[Boltzmann equation in r²SCAN+U] barium molybdate(VI) (P21/c, #14), temperature: 300: r2SCAN+U BTE lattice thermal conductivity κ_lat at room temperature, averaged over x, y and z = 0.77 W/(m K), lattice thermal conductivity along the least conductive direction at room temperature (BTE, r2SCAN+U) = 0.58 W/(m K), κ_lat anisotropy ratio (max/min) at room temperature from BTE calculations using r2SCAN with a Hubbard U correction = 1.51, mode-averaged phonon linewidth normalized by frequency at room temperature in r2SCAN with a Hubbard U correction = 5.3 %, relative coherence contribution to the lattice thermal conductivity at room temperature (r2SCAN+U) = 54 %
[Boltzmann equation in r²SCAN+U] Mg2VO3 (Immm), temperature: 300, grain: 20 (remark: without scattering by spins): r2SCAN+U BTE lattice thermal conductivity κ_lat at room temperature, averaged over x, y and z = 34.82 W/(m K), lattice thermal conductivity along the least conductive direction at room temperature (BTE, r2SCAN+U) = 30.96 W/(m K), κ_lat anisotropy ratio (max/min) at room temperature from BTE calculations using r2SCAN with a Hubbard U correction = 1.26, orientationally averaged lattice contribution to the thermal conductivity for a crystallite size of 20 nm at room temperature (DFT+U, r2SCAN functional) = 11.2 W/(m K)
[Boltzmann equation in r²SCAN+U] magnesium molybdate (P21/c, #14), temperature: 300: r2SCAN+U BTE lattice thermal conductivity κ_lat at room temperature, averaged over x, y and z = 0.88 W/(m K), lattice thermal conductivity along the least conductive direction at room temperature (BTE, r2SCAN+U) = 0.79 W/(m K), κ_lat anisotropy ratio (max/min) at room temperature from BTE calculations using r2SCAN with a Hubbard U correction = 1.22, mode-averaged phonon linewidth normalized by frequency at room temperature in r2SCAN with a Hubbard U correction = 7.2 %, relative coherence contribution to the lattice thermal conductivity at room temperature (r2SCAN+U) = 70 %
[Boltzmann equation in r²SCAN+U] FeSbO4 (Cmmm), temperature: 300, grain: 20 (remark: without scattering by spins): r2SCAN+U BTE lattice thermal conductivity κ_lat at room temperature, averaged over x, y and z = 29.80 W/(m K), lattice thermal conductivity along the least conductive direction at room temperature (BTE, r2SCAN+U) = 18.93 W/(m K), κ_lat anisotropy ratio (max/min) at room temperature from BTE calculations using r2SCAN with a Hubbard U correction = 2.23, orientationally averaged lattice contribution to the thermal conductivity for a crystallite size of 20 nm at room temperature (DFT+U, r2SCAN functional) = 9.6 W/(m K)
[Boltzmann equation in r²SCAN+U] tungsten(V) oxide (Pba2, #32), temperature: 300 (remark: without scattering by spins): r2SCAN+U BTE lattice thermal conductivity κ_lat at room temperature, averaged over x, y and z = 13.07 W/(m K), r2SCAN+U phonon thermal conductivity at room temperature in the direction of poorest heat conduction = 11.92 W/(m K), κ_L,max/κ_L,min (r2SCAN+U, 300 K) = 1.3
[Boltzmann equation in r²SCAN+U] AlCrB2O6 (R-3, #148), temperature: 300 (remark: without scattering by spins): r2SCAN+U BTE lattice thermal conductivity κ_lat at room temperature, averaged over x, y and z = 41.06 W/(m K), r2SCAN+U phonon thermal conductivity at room temperature in the direction of poorest heat conduction = 37.1 W/(m K), κ_lat anisotropy ratio (max/min) at room temperature from BTE calculations using r2SCAN with a Hubbard U correction = 1.16
[Boltzmann equation in r²SCAN+U] NaVO2 (R-3m), temperature: 300 (remark: without scattering by spins): r2SCAN+U BTE lattice thermal conductivity κ_lat at room temperature, averaged over x, y and z = 11.94 W/(m K), r2SCAN+U phonon thermal conductivity at room temperature in the direction of poorest heat conduction = 7.63 W/(m K), κ_L,max/κ_L,min (r2SCAN+U, 300 K) = 1.9
[Boltzmann equation in r²SCAN+U] alpha-oxovanadium(IV) sulfate, temperature: 300 (remark: without scattering by spins): r2SCAN+U BTE lattice thermal conductivity κ_lat at room temperature, averaged over x, y and z = 8.19 W/(m K), r2SCAN+U phonon thermal conductivity at room temperature in the direction of poorest heat conduction = 3.99 W/(m K), κ_L,max/κ_L,min (r2SCAN+U, 300 K) = 2.6
[Boltzmann equation in r²SCAN+U] ScMo(BO3)2 (R-3), temperature: 300 (remark: without scattering by spins): r2SCAN+U BTE lattice thermal conductivity κ_lat at room temperature, averaged over x, y and z = 23.18 W/(m K), r2SCAN+U phonon thermal conductivity at room temperature in the direction of poorest heat conduction = 19.5 W/(m K), κ_lat anisotropy ratio (max/min) at room temperature from BTE calculations using r2SCAN with a Hubbard U correction = 1.28